Computed values

GaN(0001) with 0.75 ML Cl (three per four top-layer Ga atoms), one impact of a neutral 50 eV Ar atom, impinging along the normal 0.1 Å from the top atom (Cl), path 0.13 Å from Cl raised 2.1 Å above the top and 0.40 Å from Ga at the top, 0 K substrate by r2SCAN molecular dynamics (remark: not checked against measurements; one trajectory, not a mean) => E_kin(reflected Ar) 2.20 eV, percentage of initial kinetic energy retained by the reflected argon 4.4 %, kinetic energy of the Cl ejected from the front 1.79 eV, exit angle of the Cl ejected from the front (from the normal) 21 degrees, exit angle of the scattered Ar from the surface normal 31 deg, deflection angle of the reflected Ar from its incoming direction 149 deg
bare amorphous InGaZnO4, one impact of a neutral 15 eV Ar atom, incident along the normal, aimed at a point 0.1 Å from the middle of the widest gap between the top atoms, on a line that passes 1.13 Å from O 1.8 Å below the top and 1.83 Å from Zn 2.4 Å below the top, slab at 0 K by r2SCAN molecular dynamics (remark: not checked against measurements; the total energy wasn't well conserved; one trajectory, not a mean; a learned potential made the glass) => E_kin(reflected Ar) 1.72 eV, percentage of initial kinetic energy retained by the reflected argon 11.4 %
initially bare TiN(100), after adding 8.4 O per nm², one impact of a neutral 25 eV Ar atom, normal incidence, impact parameter 1.91 Å to O (0.2 Å above the top) and 0.89 Å to N (2.0 Å below the top), slab at 0 K by r2SCAN molecular dynamics (remark: not checked against measurements; one trajectory, not a mean) => E_kin(reflected Ar) 1.32 eV, percentage of initial kinetic energy retained by the reflected argon 5.3 %, exit angle of the scattered Ar from the surface normal 30 deg, deflection angle of the reflected Ar from its incoming direction 150 deg
surface obtained by adding 13.5 F atoms per nm² to pristine Si(100) with tilted dimers in p(2×2) order, one impact of a neutral 50 eV Ar atom, θ = 0°, impact point 0.1 Å from the uppermost Si atom, impact parameters 1.30 Å and 1.50 Å to two F atoms at +0.8 Å and +0.6 Å relative to the top, Ts = 0 K by r2SCAN molecular dynamics (remark: not checked against measurements; the slab is thin for this impact; one trajectory, not a mean) => E_kin(reflected Ar) 2.04 eV, percentage of initial kinetic energy retained by the reflected argon 4.1 %, exit angle of the scattered Ar from the surface normal 22 deg, deflection angle of the reflected Ar from its incoming direction 158 deg